Simulation summary

At the vdW-DF3-opt1 level, VPd2Au (No. 123) shows a density of states within about 0.2 eV of the Fermi level of 0.857 states/eV per atom and a mean Fermi velocity of 4.193 10⁵ m/s. According to PBEsol+D3(BJ), LiAu2ZnAl (P3m1) (on the lattice of MgAu2ZnAl) has a density of states within about 0.2 eV of the Fermi level of 0.339 states/eV per atom.